DFT results

freestanding (001)-oriented antipolar Pbca ZrO₂ thin film with a thickness of 6 cation layers, indexed using lattice constants 10.1 × 5.3 × 5.1 Å, uncoated, 1 V_O and 2 Zr-site Y per lateral cell of 53 Å², dopants confined to the outermost cation plane by r2SCAN on r2SCAN+rVV10 geometries (remark: the same calculation in r2SCAN+rVV10 missed its lab check; includes a lasting rearrangement of the host; the doped film is only metastable with the dopants in the middle; includes a rearrangement of a face with the dopants in the middle) -> segregation energy relative to the middle of the film (negative = favorable) -0.520 eV per Y